Computed values

monoclinic InB2NSb2 (space group #8) / vdW-DF3-opt1 (remark: doubtful: the average over energy may be far from the value at the Fermi level itself, and can even change the other way) / density of states within about 0.4 eV of the Fermi energy 0.101 states/eV per atom
tetragonal Ca2Ir3AuGe4 (space group #115), Va_Au^× center, simulation box of 40 atoms / DFT-LDA / density of states within about 0.4 eV of the Fermi energy 0.520 states/eV per atom
monoclinic Fe5CoGe6 (space group #10), Sn_Ge center (next to 2 Co and 4 Fe), 1 out of 12 / BEEF-vdW / density of states within about 0.4 eV of the Fermi energy 0.867 states/eV per atom / spin polarisation near the Fermi level -38.83 %
γ-iron / HSE / density of states within about 0.4 eV of the Fermi energy 0.596 states/eV per atom / spin polarisation near the Fermi level -54.85 % / largest on-site spin moment 3.183 μ_B; vs experiment: ordered moment 0.7 μB (γ, for Fe, neutron diffraction)